Calculated properties

Compound; Symmetry; Functional; Calculated excess of the smallest direct bandgap over the fundamental bandgap at the DD-RSH-CAM level [eV]
CuNbO3; C2/m; DD-RSH-CAM with spin-orbit coupling; 0.04
monoclinic Sr2Mg(BO3)2; C2/m; DD-RSH-CAM with spin-orbit coupling; 0.00